ordered ScTe0.5Se0.5 (space group P4/mmm) | PET-OMAD-S (machine-learned potential) | volume 22 Å³ per atom
ordered Mg0.25Hg0.75S (space group R3m), biaxial ε∥ = +2.4%, (0001) plane | MACE-MPA-0+D3(BJ) (machine-learned potential) | volume 26 Å³ per atom
RuCrP2 (space group Pmc2_1) | r2SCAN meta-GGA | volume 13 Å³ per atom
PdAu5Ag4 (space group Cmmm) | HSEsol | volume 17 Å³ per atom
PbCo2F6 (space group P-31m) | r2SCAN meta-GGA | volume 15 Å³ per atom
SrCuTeO6 (space group P-31c), biaxial ε∥ = +0.8%, (0001) plane | r2SCAN meta-GGA | volume 14 Å³ per atom
W3Co2Al3 (space group P-62m), biaxial ε∥ = -2.4%, (11-20) plane | EAM (force field) (remark: doubtful: the cells may differ in a second way, such as a distortion that only some of them made, so their differences needn't come from the stated change) | volume 16 Å³ per atom
Ti3RuPt2Si3 (space group P3m1) | MACE-MPA-0 (machine-learned potential) | volume 17 Å³ per atom
MnFe2Co4Ni2 (space group P3m1) | PET-OMat-S (machine-learned potential) | volume 11 Å³ per atom
Nb15Co (space group Cmmm) | r2SCAN meta-GGA | volume 18 Å³ per atom
HfSn2Te6 (space group C2/m), under uniaxial strain of -0.5% in the [001] direction | rev-vdW-DF2 | volume 31 Å³ per atom
HfNi4S4 (space group I-42m), biaxial ε∥ = +1%, (110) plane | r2SCAN+rVV10 | volume 16 Å³ per atom